DFT results

Compound  Symmetry  Case  Theory  Remark  Result
ScPdZn  Cmcm  (100) surface, 8.5 Å film  PBEsol  -  average distance from each atom to its closest neighbor 2.633 Å; film thickness t from the outermost nuclear positions 6.344 Å; minimum interatomic distance 2.595 Å
TiNbGe2Si2  C2  (100)-oriented surface, 6.5 Å thick film  PBE  -  average distance from each atom to its closest neighbor 2.594 Å; film thickness t from the outermost nuclear positions 4.532 Å; minimum interatomic distance 2.517 Å
Ni3Sn  Pmmn  (100) surface, 4.2 Å film  PBEsol  -  average distance from each atom to its closest neighbor 2.486 Å; film thickness t from the outermost nuclear positions 2.580 Å; minimum interatomic distance 2.433 Å
C40 WSi2  -  (0001)-oriented surface, 4.4 Å thick film  r2SCAN  -  average distance from each atom to its closest neighbor 2.528 Å; film thickness t from the outermost nuclear positions 2.405 Å; minimum interatomic distance 2.528 Å
orthorhombic BaCl2  Pnma  (001)-oriented surface, 9.4 Å thick film  r2SCAN  -  average distance from each atom to its closest neighbor 3.057 Å; minimum interatomic distance 3.025 Å
Nb2CN  Pmmn  (010)-oriented surface, 8.8 Å thick film  PBEsol  -  average distance from each atom to its closest neighbor 2.131 Å; film thickness t from the outermost nuclear positions 6.885 Å; minimum interatomic distance 2.042 Å
BaSrRuO4  I4mm  (100)-oriented surface, 7.8 Å thick film  PBEsol  -  average distance from each atom to its closest neighbor 2.141 Å; film thickness t from the outermost nuclear positions 6.339 Å; minimum interatomic distance 1.895 Å
Ni3Si  Pm-3m  (111)-oriented surface, 6.0 Å thick film  PBEsol  -  average distance from each atom to its closest neighbor 2.424 Å; film thickness t from the outermost nuclear positions 3.947 Å; minimum interatomic distance 2.421 Å
CuInSSe  Cc  (010)-oriented surface, 4.1 Å thick film  PBE  -  average distance from each atom to its closest neighbor 2.361 Å; film thickness t from the outermost nuclear positions 2.423 Å; minimum interatomic distance 2.214 Å
fluorite CdF2  Fm-3m  (110)-oriented surface, 5.6 Å thick film  LDA  -  average distance from each atom to its closest neighbor 2.246 Å; film thickness t from the outermost nuclear positions 3.788 Å; minimum interatomic distance 2.229 Å
ZrTiVN3  P3m1  (11-20) surface, 9.1 Å film  PBEsol  -  average distance from each atom to its closest neighbor 2.010 Å; film thickness t from the outermost nuclear positions 7.696 Å; minimum interatomic distance 1.851 Å
rock-salt ZnO  -  (001)-oriented surface, 10.7 Å thick film  PBEsol  -  average distance from each atom to its closest neighbor 2.122 Å; film thickness t from the outermost nuclear positions 8.573 Å; minimum interatomic distance 2.104 Å
SnS2  I-42d  (110)-oriented surface, 9.5 Å thick film  LDA  -  average distance from each atom to its closest neighbor 2.341 Å; film thickness t from the outermost nuclear positions 8.306 Å; minimum interatomic distance 2.208 Å
TaNb2C3  I4/mmm  (001)-oriented surface, 6.7 Å thick film  PBEsol  -  average distance from each atom to its closest neighbor 2.151 Å; film thickness t from the outermost nuclear positions 4.569 Å; minimum interatomic distance 2.075 Å
IrPdSi2  Pmn21  (100)-oriented surface, 8.7 Å thick film  PBEsol  -  average distance from each atom to its closest neighbor 2.359 Å; film thickness t from the outermost nuclear positions 6.862 Å; minimum interatomic distance 2.313 Å
WSSe  P-3m1  two-dimensional crystal, 5-layer slab  PBE+D3(BJ)  -  average distance from each atom to its closest neighbor 2.453 Å; z_max − z_min of the atomic positions 28.23 Å; mean interlayer d-spacing 6.243 Å
IrO2  P42/mnm  (100)-oriented surface, 4.5 Å thick film  PBEsol  -  average distance from each atom to its closest neighbor 1.938 Å; film thickness t from the outermost nuclear positions 4.027 Å; minimum interatomic distance 1.936 Å
PtNiGe2  Pmc21  (010) surface, 6.0 Å film  PBEsol  -  average distance from each atom to its closest neighbor 2.393 Å; film thickness t from the outermost nuclear positions 4.513 Å; minimum interatomic distance 2.380 Å
wurtzite AlAs  P63mc  (10-10) surface, 10.5 Å film  PBE  -  average distance from each atom to its closest neighbor 2.444 Å; film thickness t from the outermost nuclear positions 8.694 Å; minimum interatomic distance 2.378 Å
Hf2Pt2Se3STe4  -  two-dimensional crystal  PBE  -  average distance from each atom to its closest neighbor 2.599 Å; lattice constant a 7.713 Å; b 12.72 Å; average nearest-neighbor distance around S (CN = 3) 2.530 Å; average nearest-neighbor distance around Se (CN = 3) 2.635 Å
Pb8Se5S3  -  two-dimensional crystal  PBE  -  average distance from each atom to its closest neighbor 2.738 Å; z_max − z_min of the atomic positions 1.602 Å; lattice constant a 13.92 Å; b 16.09 Å; average nearest-neighbor distance around Se (CN = 3) 2.812 Å; average nearest-neighbor distance around S (CN = 3) 2.699 Å
BaMn2As2  I4/mmm  (101)-oriented surface, 7.5 Å thick film  PBE  not the ground state  average distance from each atom to its closest neighbor 2.561 Å; film thickness t from the outermost nuclear positions 6.455 Å; minimum interatomic distance 2.346 Å
CuSe2  Pa-3  (001)-oriented surface, 9.0 Å thick film  LDA  -  average distance from each atom to its closest neighbor 2.389 Å; film thickness t from the outermost nuclear positions 7.442 Å; minimum interatomic distance 2.360 Å
Hf2N2S  P63/mmc  (11-20) surface, 7.1 Å film  PBEsol  -  average distance from each atom to its closest neighbor 2.157 Å; film thickness t from the outermost nuclear positions 7.367 Å; minimum interatomic distance 2.029 Å